DFT results

PBE run on lithium zinc antimonide [Pmmn, orthorhombic], germanium substituting for antimony, biaxial ε∥ = +0.5% on (100), 12.5% Ge finished: a = 4.232 angstrom, unit-cell edge length b = 4.329 angstrom, lattice parameter c = 6.815 angstrom, average nearest-neighbor distance at the 9-coordinate dopant site = 2.752 angstrom, volume change per atom = -1.917 %
PBEsol run on Ga3NAs2 [P3m1], Si substituting for As (site 2 of 2), 1 in 8 finished: a = 3.724 angstrom, lattice parameter c = 9.312 angstrom, average nearest-neighbor distance at the 4-coordinate dopant site = 2.337 angstrom, volume change per atom = -0.612 %